First-principles data

Compound & System & Method & Remark & 0 K thermochemical threshold energy [eV] \\
\hline
gas-phase ion-pair formation e⁻ + WCp(CO)2 → WCp(CO)⁻ + CO⁺ + e⁻ & - & r²SCAN-D4//ωB97X-D3(BJ) & not checked against measurements; a ground state's spin is unsure & 15.40 \\
H⁻ formation from gaseous TaHF by electron-induced ion-pair dissociation, leaving TaF⁺ & - & CCSD(T)//ωB97X-D3(BJ) & not checked against measurements; a ground state's spin is unsure & 9.64 \\
ionizing electron–AlCl2(PH3) collision producing AlCl2 + PH3⁺ + 2e in the gas phase & - & CCSD(T)//ωB97X-D3(BJ) & not checked against measurements & 10.33 \\
the gas-phase dissociative ionization e⁻ + GaCl(NH2)2 → Ga(NH2)2 + Cl⁺ + 2 e⁻ & - & PBE0-D3(BJ)//ωB97X-D3(BJ) & not checked against measurements & 17.48 \\
gas-phase ion-pair formation e⁻ + GeMe2(iPr) → GeMe2⁻ + iPr⁺ + e⁻ & - & B2GP-PLYP-D3(BJ)//ωB97X-D3(BJ) & not checked against measurements & 8.63 \\
the gas-phase dissociative ionization e⁻ + GaFI → GaF + I⁺ + 2 e⁻ & - & r²SCAN-D4//ωB97X-D3(BJ) & not checked against measurements & 11.37 \\
gas-phase dissociative ionization e⁻ + CF3CF=CHF → CF3CFCF⁺ (rearranged) + H + 2 e⁻ & parent molecule: (Z)-1,2,3,3,3-pentafluoropropene & PBE0-D3(BJ)//ωB97X-D3(BJ) & - & 12.09 \\
the gas-phase ion-pair formation e⁻ + HNMe2 → NHMe⁺ (rearranged) + CH3⁻ + e⁻ & parent molecule: dimethylamine & CCSD(T)//ωB97X-D3(BJ) & not checked against measurements & 9.31 \\
gas-phase dissociative ionization e⁻ + n-C5H12 → CH3CHCH2CH2CH3 + H⁺ + 2 e⁻ & parent molecule: pentane & CCSD(T)//ωB97X-D3(BJ) & - & 17.79 \\
the gas-phase dissociative electron attachment e⁻ + Si(nPr) → Si⁻ + nPr & - & B2GP-PLYP-D3(BJ)//ωB97X-D3(BJ) & not checked against measurements & 1.52 \\
the gas-phase dissociative electron attachment e⁻ + ZnCl(OEt) → ZnCl + OEt⁻ & - & r²SCAN-D4//ωB97X-D3(BJ) & not checked against measurements & 1.82 \\
the gas-phase dissociative electron attachment e⁻ + HfClBr3 → HfBr3 + Cl⁻ & - & CCSD(T)//ωB97X-D3(BJ) & not checked against measurements & 1.67 \\
gas-phase dissociative attachment (e + Mo(CO) → CO + Mo⁻) & - & B2GP-PLYP-D3(BJ)//ωB97X-D3(BJ) & not checked against measurements & -0.13 \\
the gas-phase dissociative ionization e⁻ + Ta(NtBu)(NH2) → Ta(NtBu)⁺ + NH2 + 2 e⁻ & - & PBE0-D3(BJ)//ωB97X-D3(BJ) & not checked against measurements; a ground state's spin is unsure & 10.84 \\
the gas-phase dissociative ionization e⁻ + WCl4(OH) → WCl3(OH)⁺ + Cl + 2 e⁻ & - & r²SCAN-D4//ωB97X-D3(BJ) & not checked against measurements & 10.86 \\
the gas-phase dissociative electron attachment e⁻ + HCNH → HCN + H⁻ & parent molecule: iminomethyl radical & PBE0-D3(BJ)//ωB97X-D3(BJ) & not checked against measurements & 0.39 \\